First-principles data

crystal  space group  method  computed E_gap [eV]
Ni2PtSn  Fm-3m  HSE  0.0
Sc3AsTe3  P2_1/m, No. 11  HSE  0.0